First-principles data

crystal, space group, case, functional, total energy per atom referenced to zero strain [meV per atom], "average in-plane normal stress (+ tensile, − compressive) [GPa]"
Sn₇C, P4̄3m, biaxially strained by -4.5% in the (001) plane, PET-OMat-S (machine-learned potential), 18.28, -2.105